According to EV93, the Ca<sub>3</sub>BaSe<sub>4</sub>(110) surface (space group P4/mmm, #123) (film thickness 9.2 Å) has an ionization potential of 4.04 eV. At the PBEsol level, the SnSe<sub>3</sub>(100) surface (space group P2<sub>1</sub>/m, #11) (film thickness 5.6 Å) shows a mean distance to the nearest neighbour of 2.459 Å, a distance between the film's outermost nuclei of 2.997 Å and a shortest distance between two atoms of 2.204 Å. According to r2SCAN, Ga substituting for Si in Al5Si (space group P31m) (1 in 12) has a density of states within about 0.4 eV of the Fermi level of 0.402 states/eV per atom. According to PBEsol, the point defect N<sub>O</sub> (site 1 of 3) in γ-Ti<sub>3</sub>O<sub>5</sub> (1 of 20 replaced) has a density of states within about 0.4 eV of the Fermi level of 0.618 states/eV per atom. According to PBEsol, Mn substituting for Ir in Ca4IrO6 (space group R-3c) (1 in 4) has a net spin moment of the cell of 6 μB and a largest spin moment on one atom of 2.463 μB. According to PBEsol+D3(BJ), the Al<sub>4</sub>InP<sub>2</sub>As<sub>3</sub>(100) surface (space group Imm2, #44) (film thickness 6.0 Å) has an electron affinity of 5.00 eV. According to r2SCAN, Au<sub>2</sub>Sr<sub>2</sub>Ge<sub>3</sub> (space group P2<sub>1</sub>/m, #11) has a lattice constant a of 4.642 Å, a lattice constant b of 7.133 Å and a lattice constant c of 10.01 Å. According to r2SCAN, Pb6SeS5 (space group P-62m) has a shear modulus (Hill average) of 26.09 GPa, a Young's modulus (Hill average) of 67.59 GPa, a Poisson's ratio (Hill average) of 0.295, a longitudinal speed of sound in a polycrystal of 3.469 km/s, a transverse speed of sound in a polycrystal of 1.869 km/s and an elastic Debye temperature of 205.9 K.